crystal	symmetry	system	method	electron effective mass [electron masses]	experiment
AlGaN2	P3m1	at 3 gigapascals	GGA-PBEsol	0.24	-
AlF6InSr	P312	-	r²SCAN	0.93	-
Cd2SSe	P3m1	+1.12% shear strain between [11-20] and [1-100]	r²SCAN	0.12	-
palmierite-type Ba3Nb2O8	R-3m	-0.5% biaxial strain in the (0001) plane	revTPSS	0.43	-
O6SrTa2	P-31m	-	MS0	1.67	-
Mg2C3	Pnnm	at 12 GPa	mTASK	0.45	-
4H-SZn	-	-	vdW-DF-C09	0.17	SZn (phase not stated): electron mass = 0.27 m_e (300 K, zincblende and wurtzite not distinguished)
C5H10N2O5	C2/c	-	rVV10	6.70	-